Calculated properties

r²SCAN gives a neutral Zn vacancy in PdCuZnAl in P4mm (32-atom cell) a DOS within ~0.4 eV of E$_{F}$ of 0.278 states/eV per atom.
r²SCAN predicts that neutral antisite sulfur on the tin sublattice (next to 2 Se and 4 Te) in Sn2SSeTe2 in C2/m (supercell of 36 atoms) has a DOS within ~0.4 eV of E$_{F}$ of 0.209 states/eV per atom.
HSE06+D3(BJ) predicts that monoclinic TaSn$_{3}$SSe$_{7}$ in No. 6 has a DOS within ~0.4 eV of E$_{F}$ of 0.130 states/eV per atom.
BEEF-vdW predicts that rhombohedral Ag$_{3}$Cu$_{7}$ in No. 166 has a DOS within ~0.4 eV of E$_{F}$ of 0.281 states/eV per atom.
GGA-PBEsol gives Ti$_\text{Sn}$ in tetragonal RuSn$_{2}$ in No. 140 (1 in 16) a DOS within ~0.4 eV of E$_{F}$ of 0.644 states/eV per atom.
GGA-PBEsol gives As$_\text{S}$ (3-fold site) in rhombohedral Ir$_{3}$S$_{8}$ in No. 148 (1 in 24) a DOS within ~0.4 eV of E$_{F}$ of 0.238 states/eV per atom.
LDA gives Zr$_\text{i}^{0}$ in hexagonal Zr$_{3}$GaC$_{2}$ in No. 194 (36-atom cell) a DOS within ~0.4 eV of E$_{F}$ of 0.278 states/eV per atom.
LDA gives a neutral Si vacancy (site 1 of 4) in Ti5Nb5Si6 in Cm (48-atom cell) a DOS within ~0.4 eV of E$_{F}$ of 0.815 states/eV per atom.
HSE06 gives a neutral Si vacancy in YCuSi in P-6m2 (36-atom cell) a DOS within ~0.4 eV of E$_{F}$ of 0.436 states/eV per atom.
rVV10 gives trigonal TaPt$_{2}$S$_{3}$Se$_{3}$ in No. 156 a DOS within ~0.4 eV of E$_{F}$ of 0.292 states/eV per atom.
AM05 gives Pd substituting for Ag in hcp Ag in P63/mmc (1 in 36) a DOS within ~0.4 eV of E$_{F}$ of 0.304 states/eV per atom.
r²SCAN+SOC gives Bi$_\text{Si}$ (site 8 of 8) in orthorhombic Si$_{4}$CGe$_{3}$ in No. 25 (6.25% Bi) a DOS within ~0.4 eV of E$_{F}$ of 0.092 states/eV per atom.